r2SCAN+rVV10 gives ScSbO$_{4}$ in Cmmm (face: (3 1 1)) an area fraction of {311} facets in the Wulff shape of 0.0 %.